DFT results

When substitutional gallium on the silicon site (site 2 of 2) in monoclinic ordered Ge0.25Si0.75O2 (C2) (sublattice concentration 1/6) is calculated with PBE, the lattice constant a is 7.310 Å, the lattice constant b is 7.282 Å, the lattice constant c is 7.114 Å, the mean distance from the doped site to its 4 nearest neighbours is 1.832 Å and the change in volume per atom is 2.689 %.
When monoclinic Al2Ga3InAs5N (Cm) is calculated with WC, the volume is 21.7 Å³ per atom.
When a neutral palladium antisite on the selenium site in pyrite-type palladium diselenide (24-atom supercell) is calculated with r²SCAN, the mean outward shift of the defect site's first shell of neighbours is 0.040 Å and the largest shift of a host atom is 0.154 Å.
We ran PBE on a (10-10)-oriented surface of trigonal CrMo3N4 (P-3m1) (thickness t = 9.8 Å) (remark: doubtful) and found that its density of states within about 0.2 eV of the Fermi level is 0.592 states/eV per atom.